rhombohedral MoSc<sub>2</sub>S in R-3m, No. 166 by DFT (LDA) => net magnetic moment μ 0.00 Bohr magnetons per atom
cubic Cu<sub>3</sub>MoS<sub>4</sub> in P-43m, No. 215, on the lattice of MoCu3Se4 by LAK => net magnetic moment μ 0.12 Bohr magnetons per atom
monoclinic Ni<sub>5</sub>CoFe<sub>6</sub> in P2/m, No. 10 by MS1 => net magnetic moment μ 1.76 Bohr magnetons per atom
tetragonal Ag<sub>3</sub>CoSc<sub>4</sub> in P4/mmm, No. 123, +3.6% uniaxial strain along [001], other dimensions held by DFT-PBEsol => net magnetic moment μ 0.05 Bohr magnetons per atom
TaNb2Cr2N5 in Imm2 by DFT-r2SCAN => net magnetic moment μ 0.52 Bohr magnetons per atom
tetragonal MnPdHf in I4mm, No. 107 by DFT (LDA) => net magnetic moment μ 0.00 Bohr magnetons per atom
Ta5Fe4Cu in P4/mmm by DFT-r2SCAN => net magnetic moment μ 0.41 Bohr magnetons per atom
tetragonal AuCoTi<sub>4</sub> in P4/mmm, No. 123 by OFR2 => net magnetic moment μ 0.08 Bohr magnetons per atom
Sr2CuP2O8 in C2/m by PBEsol0 => net magnetic moment μ 0.08 Bohr magnetons per atom
tetragonal Pt<sub>3</sub>CrY<sub>2</sub>Si<sub>4</sub> in P-4m2, No. 115 by v2-sregTM => net magnetic moment μ 0.25 Bohr magnetons per atom
tetragonal BiFeCu in P4/nmm, No. 129, +1.6% uniaxial strain along [001] by DFT-PBEsol => net magnetic moment μ 0.80 Bohr magnetons per atom
FeNiSe4 in P21/c by WC => net magnetic moment μ 0.02 Bohr magnetons per atom
tetragonal Co<sub>4</sub>MoHf<sub>5</sub> in P4/mmm, No. 123, +4.5% shear strain between [100] and [001] by v2-sregTM => net magnetic moment μ 0.33 Bohr magnetons per atom
MnBiO4 in I41/amd, spins up-up-down-down by TASK => net magnetic moment μ 0.00 Bohr magnetons per atom
YNiGe in P63/mmc, on the lattice of LaNiGe by DFT-r2SCAN => net magnetic moment μ 0.02 Bohr magnetons per atom
Zr2IrCo in R-3m, +0.75% shear strain between [110] and [001] by DFT-PBEsol => net magnetic moment μ 0.00 Bohr magnetons per atom